Computed values

HSE run on AlN, Al-site B next to a vacant N site (BAl–VN), charge 0, spin 1/2, about Cs symmetry, nucleus: Al with 4 N at 1.88 to 1.91 Å, 2.87 Å from the atom with the most spin, mean of 2 alike, the lower in isotropic coupling's size of 2 such finished: quadrupole coupling constant C_Q(²⁷Al) = 2.35 MHz, quadrupole asymmetry parameter = 0.78, atomic spin population (Voronoi partitioning) = 0.014 electrons, s-orbital spin population in the atom's PAW sphere = 0.002 electrons, p contribution to the site's PAW-sphere spin magnetisation = 0.004 electrons, d-projected spin magnetization within the atom's PAW sphere = 0.002 electrons
HSE run on θ-Al2O3, vacant Al site next to H in an interstitial position (Va_{Al}–H_{i}), charge +1, spin 3/2, on the Al site with 4 O at a mean 1.77 Å, about Cs symmetry, nucleus: Al with 6 O at 1.85 to 2.01 Å, 1.91 Å from the atom with the most spin, mean of 2 alike finished: quadrupole coupling constant C_Q(²⁷Al) = 3.43 MHz, quadrupole asymmetry parameter = 0.45, atomic spin population (Voronoi partitioning) = -0.006 electrons, s-orbital spin population in the atom's PAW sphere = -0.003 electrons, p contribution to the site's PAW-sphere spin magnetisation = -0.005 electrons, d-projected spin magnetization within the atom's PAW sphere = -0.001 electrons